First-principles data

r2SCAN meta-GGA gives an O atom (bonded to 1 In, 1 Ga and 1 Zn; 3.62 Å from the defect) at an O vacancy (charge 0; the missing O was bonded to 1 In, 1 Ga and 2 Zn; nearest metals Ga at 1.7 Å, In at 1.8 Å, Zn at 2.5 Å, Zn at 2.6 Å and Ga at 3.4 Å) in a-InGaZnO4 obtained at a quenching rate of 270 K ps⁻¹ (remark: not checked against measurements; a learned potential made the glass; with the core hole its sign may differ) an initial-state O 1s binding-energy shift (relative to its element's mean in the defect-free film) of 0.06 eV and an initial-state O 1s binding-energy shift (relative to the same atom without the defect) of 0.22 eV. r2SCAN meta-GGA predicts that an O atom (bonded to 3 In and 1 Ga; 3.47 Å from the defect) at interstitial H (charge +1; as a hydroxyl; nearest metals Zn at 2.3 Å, In at 2.6 Å, In at 2.7 Å, In at 2.8 Å and In at 2.9 Å) in amorphous InGaZnO_x (In/Ga/Zn molar ratio 5/1/3) (remark: not checked against measurements; a learned potential made the glass; without the cell's charged background, about 0.2 eV higher per unit of positive charge; with the core hole its sign may differ) has an initial-state O 1s binding-energy shift (relative to its element's mean in the defect-free film) of -0.30 eV and an initial-state O 1s binding-energy shift (relative to the same atom without the defect) of 0.01 eV.